Computed values

Q: What does r2SCAN+rVV10 give for an Al atom (in CH3AlCl; bonded to C and Cl, and to Ge of the surface) of reacted AlMe2Cl (split into CH3AlCl (on Ge and Si) and CH3 (on Si)) on bare Si0.5Ge0.5(100), with buckled dimers (p(2×2)) (coverage 0.82 per nm²) (remark: one random arrangement of the alloy; other products may be lower)?
A: The d_Al-C is 1.93 angstrom, the d_Al-Cl is 2.24 angstrom, the r(Al_ads–Ge_surf) is 2.40 angstrom and the height h above the top non-H atom of the adsorbate-free slab is 1.0 angstrom.